Simulation summary

Within r2SCAN, the (20-1) surface plane of GaSr3Zn3 in No. 12 is found to have a vacuum work function of 2.3 eV. The (120) surface of NpRuGa2 in P21/m was studied in r2SCAN, where its vacuum work function equals 3.8 eV. The (010) surface plane of As4Sc5Te in No. 71 was studied in LDA, where its vacuum work function equals 4.1 eV. Within r2SCAN, the (001) surface plane of B4Nb2Ta in No. 71 is found to have a vacuum work function of 4.0 eV.